DFT results

HSE06 at r²SCAN's lattice run on diamond cubic silicon [No. 227], N at an interstitial site next to N at an interstitial site (N_i–N_i), C2h center carrying a charge of 0 finished: N–Si separation averaged over 3 neighbours of the defect's other nitrogen atom (64-site supercell, single-k-point sampling) = 1.737 Å, interatomic distance d_N–Si averaged over 3 Si atoms adjacent to one member of the defect's N pair (single-k-point calculation, 64-site supercell) = 1.737 Å